Simulation summary

## clean Ge(100)-p(2×2) with buckled dimers, C atom (bonded to 3 H and C) of intact adsorbed EtOH, coverage = 0.78/nm2
HSE06 ΔSCF on r2SCAN+rVV10 geometries results
remark: not checked against measurements
core-level C 1s binding-energy shift (relative to C bonded to 3 H and C in gaseous EtOH): -0.29 eV

## a-InGaO (In:Ga = 1:1), In atom (neighbours O at 2.05, 2.08, 2.14, 2.15 and 2.44 Å; nearest metal In at 3.19 Å; 3.5 Å from the defect) at an O vacancy (charge +1; the missing O was bonded to 1 In and 2 Ga; nearest metals Ga at 1.7 Å, Ga at 2.0 Å, In at 2.3 Å, In at 3.5 Å and In at 3.5 Å)
LAK on r2SCAN geometries results
remark: not checked against measurements; a learned potential made the glass; the isotropic part lacks core polarization; this form is never the stable one in HSE06
isotropic ¹¹⁵In HFCC: 55.1 MHz
principal value of A(¹¹⁵In) with the smallest magnitude: 53.1 MHz
principal value of A(¹¹⁵In) with the second-largest magnitude: 53.5 MHz
principal hyperfine parameter A$_{ii}$ of ¹¹⁵In (largest in magnitude): 58.7 MHz

## Ir in Fm-3m, unsupported 1.11-nm-thick nanosheet with (111) faces, made, 5-atomic-layer-thick film
PBEsol on rescaled r2SCAN geometries results
remark: not checked against measurements
energy per atom relative to the bulk crystal at 0 K: 0.426 eV atom⁻¹
excess energy normalized by the nominal surface area at 0 K: 2.68 J/m2

## amorphous In-Ga-Zn-O (In:Ga:Zn = 4:1:1), O atom (bonded to 2 In and 1 Zn at 1.92 to 2.09 Å), quenched, defect-free, sample ID 2
HSE06 on r2SCAN geometries results
remark: such values missed their lab check; a learned potential made the glass
electric quadrupole coupling constant C_Q of the O-17 nucleus: 4.45 MHz